First-principles data

LDA gives Y-substituted m-phase Hf₀.₅Zr₀.₅O₂ (P21/c) with an Y cation fraction of 6.25% and a compensating O-vacancy fraction of 1.56% (unstressed, disorder represented by a single Hf₁₅Zr₁₅Y₂O₆₃ quasirandom cell) (remark: not checked against measurements) an energy relative to the polar Pca21 phase of -32.3 meV per formula unit. r2SCAN+rVV10 predicts that the reaction Si-N + HF → Si-F + H-N of one molecule with one Si-N bond in a-Si₂N₂O (for one 1.73 Å bond between the attacked Si (bound to 3 O, 1 N) and the leaving N (bound to 3 Si, at 116° and 123° to the bond), selected for a low-energy transition state) (remark: a learned potential made the glass) has a zero-point correction to the energy of the molecule beside the bond before it reacts (relative to the free gas and the empty glass) of 0.07 eV. LAK on r2SCAN geometries predicts that an O atom (bonded to 1 In, 1 Ga and 1 Zn; 2.73 Å from the defect) at interstitial H (charge +1; as a hydroxyl; nearest metals Ga at 2.4 Å, Zn at 2.4 Å, Ga at 2.6 Å, In at 2.9 Å and Ga at 3.1 Å) in a-In–Ga–Zn–O with cation ratio In:Ga:Zn = 1:3:6 (remark: such values missed their lab check; a learned potential made the glass) has a quadrupole coupling C_Q of ¹⁷O of 5.15 MHz. HSE06 on r2SCAN geometries gives an O atom (neighbours Zn at 1.91 Å (which has 4 O), In at 2.07 Å (5 O), In at 2.07 Å (6 O); 2.41 Å from the defect) at interstitial H (charge 0; as H on metal; nearest metals Zn at 1.7 Å, Zn at 1.7 Å, Ga at 2.8 Å, In at 3.1 Å and In at 3.2 Å) in InGaZnO₄ quenched into the amorphous state at 3 K ps⁻¹ (remark: a learned potential made the glass; the structure isn't a minimum in HSE06; this form is never the stable one in HSE06) an isotropic ¹⁷O hyperfine coupling of -27.3 MHz, a principal ¹⁷O hyperfine value (smallest in size) of 1.5 MHz, a principal ¹⁷O hyperfine value (middle in size) of 1.9 MHz and a principal ¹⁷O hyperfine value (largest in size) of -85.3 MHz. ωB97M-V//ωB97X-D3(BJ) gives dissociative electron ionisation of an isolated WSF₄ molecule giving neutral WSF₃, F⁺ and 2 outgoing electrons (remark: not checked against measurements) a thermochemical threshold energy at 0 K of 22.74 eV. HSE06 ΔSCF on r2SCAN geometries gives an O atom (neighbours Zn at 2.01 Å (which has 4 O), In at 2.11 Å (5 O), In at 2.20 Å (5 O), In at 2.32 Å (4 O); 3.29 Å from the defect) at an O vacancy (charge 0; the missing O was bonded to 3 In; nearest metals In at 1.4 Å, In at 2.1 Å, In at 2.4 Å, In at 3.3 Å and In at 3.3 Å) in amorphous In-Zn oxide (In:Zn = 2:1) (remark: not checked against measurements; a learned potential made the glass) a core-level O 1s binding-energy shift (relative to its element's mean in the defect-free film) of 0.41 eV. RPBE predicts that a 6-atom Sb cluster on bare tetragonal W2N(001), of the β-Mo2N type (unreacted with the surface) (remark: the same calculation in r2SCAN+rVV10 missed its lab check; the surface is metastable, as it has a lower form) has an energy of the heaped or upright form less the flat-lying form of 1.65 eV. transition-state theory on HSE06-D3(BJ)//r2SCAN+rVV10 gives bis(ethylcyclopentadienyl)ruthenium adsorbed on a full inhibitor layer of bis(dimethylamino)dimethylsilane (bound by SiMe2(NMe2)2 + H* → SiC4H12N* + C2H7N; 1.8 per nm²) on a-Al₂O₃ (7.2 OH/nm²) (1.11 nm² supercell) (remark: not checked against measurements; one patch of a glass that a learned potential made; the slab has a lower form; with estimated vibrations) a Arrhenius activation energy of molecular desorption (250 °C) of 0.65 eV, a log10 of the rate constant of molecular desorption in s⁻¹ (150 °C) of 10.4, a log10 of the rate constant of molecular desorption in s⁻¹ (250 °C) of 11.9 and a log10 of the rate constant of molecular desorption in s⁻¹ (350 °C) of 12.9. rev-vdW-DF2 gives the bond scission of adsorbed Al(CH₃)Br that gives Al(CH₃)* and Br* on molybdenum (110) (remark: this method puts whole depositions too far uphill; a bond is so stretched that an adsorbate may be little more than its pieces) a reaction energy (each species adsorbed separately) of -0.31 eV. B2GP-PLYP-D3(BJ)//ωB97X-D3(BJ) predicts that the gas-phase dissociative ionization e⁻ + AlMe2(CH2SiMe3) → AlMe2⁺ + CH2SiMe3 + 2 e⁻ (remark: not checked against measurements) has a thermochemical threshold energy at 0 K of 9.66 eV. r2SCAN predicts that the O-site N dopant in amorphous InGaZnO (In/Ga/Zn = 5/1/3) (q = -1, nitride configuration, d(N–Zn) = 1.94 Å, d(N–In) = 2.07, 2.17, 2.61 Å) (remark: a learned potential made the glass; in a larger cell the conduction band may take its electrons) has a highest harmonic wavenumber of the defect's atoms, with the host held of 664 cm-1 and a Bader charge of that N of -1.48 e. r2SCAN gives Fᵢ diffusion in Ni₃Si (space group Pm3̄m) (rate-limiting transition state for 3D diffusion, F with 4 Ni and 2 Si neighbors) a Bader charge of F of -0.80 e and a Bader volume of F of 7.8 Å³.